compound & space group & case & functional & remark & result \\
\hline
ordered BaZr₀.₅Ti₀.₅O₃ & P4mm & neutral missing O atom (next to 2 Zr), cell size N_atoms = 30 & DFT (PBEsol) & doubtful & net spin moment of the cell 0.427 μB; largest spin moment on one atom 0.034 μB \\
NbMo2 & Fmmm & (100) surface, 6.4 Å film & PET-MAD-S 1.6 (machine-learned potential) & doubtful: the cells may differ in a second way, such as a distortion that only some of them made, so their differences needn't come from the stated change & surface energy 3.2 J/m² \\
AgCrS₄Ti & Imma & - & BLYP & - & net moment 0.4 μB per atom \\
GeO₃Ti & R3̄ & 2D sheet, layer count 2 & DFT-LDA & - & calculated smallest direct gap 1.698 eV \\